First-principles data

amorphous In-Zn oxide (In:Zn = 1:1), O atom (bonded to 2 In and 2 Zn; 3.34 Å from the defect) at interstitial H (charge -1; as H on metal; nearest metals In at 1.8 Å, In at 1.9 Å, Zn at 2.9 Å, Zn at 3.0 Å and Zn at 3.2 Å) | LAK on r2SCAN geometries (remark: such values missed their lab check; a learned potential made the glass; usually not the lowest form at this charge) | oxygen-17 quadrupolar coupling C_Q: 3.19 MHz
HfZrO4 (#65), substitutional Se on the O site (SeO), on the 4j site with 2 Hf + 1 Zr neighbours at a mean 2.10 Å | r2SCAN with HSE06 band edges (remark: an unsure finite-size correction; the host's gap may be too narrow) | (6+/4+) defect level above the top of the valence band: 1.48 eV | (6+/4+) defect level below the bottom of the conduction band: 3.82 eV
interstitial O near the interface of amorphous HfO2 on amorphous InGaZnO4, 5.5 Å into the amorphous HfO2 from interface 2, bonded to 2 Hf + 1 O at charge +2, bonded to 3 Hf at charge -2 | HSE (remark: one site in one model; a metastable level; the defect moves or rebonds away from this site; its depth differs with its charge; this method missed its lab check) | (+2/+1) charge transition level above the a-InGaZnO4 VBM: 1.50 eV | CTL (+2/+1) depth below the a-InGaZnO4 CBM: 1.13 eV | (+2/+1) charge transition level above the a-HfO2 VBM: 1.11 eV | CTL (+2/+1) depth below the a-HfO2 CBM: 4.44 eV | (+1/0) charge transition level above the a-InGaZnO4 VBM: 1.19 eV | CTL (+1/0) depth below the a-InGaZnO4 CBM: 1.44 eV
C (#227), Mo_i diffusion, path: the lowest for long-range travel, charge 0 | r²SCAN (remark: this method missed its lab check) | migration barrier at a hydrostatic volumetric strain of -1.5%: 4.109 eV | migration barrier at a hydrostatic volumetric strain of +1.5%: 3.992 eV | Em at -2% biaxial (001) in-plane strain, most favourable orientation: 4.388 eV | Em at +2% biaxial (001) in-plane strain, most favourable orientation: 3.657 eV | Em under [110] uniaxial stress at -1% strain (most favourable orientation): 4.027 eV | Em under [110] uniaxial stress at +1% strain (most favourable orientation): 3.993 eV